Computed values

formula  symmetry  case  theory  remark  energy of formation [eV/atom]  observed
Cs2LuScTe4  R-3m  1 + 1 superlattice  DFT (PBEsol)  -  -1.28  -
VCoSiGe  #25  periodic 1/1 multilayer  PET-OMat-S (machine-learned potential)  -  -0.29  -
LaYIr2AlGa2  #8  periodic 2/2 multilayer  DFT (PBEsol)  -  -0.76  -
AgHgAlGaO4  P3m1  1 + 1 superlattice  HSE06 hybrid DFT  doubtful: it includes the strain energy of another functional's geometry  -1.59  -
Ag2AlFeCl6I2  #1  periodic 1/1 multilayer  DFT (PBEsol)  -  -0.84  -
Ge4SPoTe2  #42  -  LAK  doubtful: it includes the strain energy of another functional's geometry  0.06  -
ZnSiO3  #161  -  SevenNet-0 (machine-learned potential)  -  -2.03  ZnSiO3 (phase not stated): formation enthalpy = -1260 kJ/mol (298 K)
PbZrO3  #38  -  r2SCAN meta-GGA  doubtful  -2.76  -
ordered Ga0.5Al0.5Se0.5S0.5  #156  -  TPSS  doubtful: it includes the strain energy of another functional's geometry  -0.74  -
InBiTe2  #166  -  DFT (PBEsol)  -  -0.24  -
B2 PdAl  -  -  MS2  -  -0.91  PdAl (phase not stated): formation enthalpy = -0.95 eV/atom
ordered Mo0.5W0.5N2  #187  periodic 1/1 multilayer  DFT (PBEsol)  -  -0.53  -
Ir2TeSeF2  P3m1  2 + 2 superlattice  r2SCAN meta-GGA  doubtful: it includes the strain energy of another functional's geometry  -0.80  -
Ta2Ni3  #129  -  MACE-MPA-0 (machine-learned potential)  -  -0.28  -
Pb5SnSe6  P4/mmm  -  WC  doubtful: it includes the strain energy of another functional's geometry  -0.51  -
ScTe  #194  -  DFT (PBEsol)  -  -1.22  -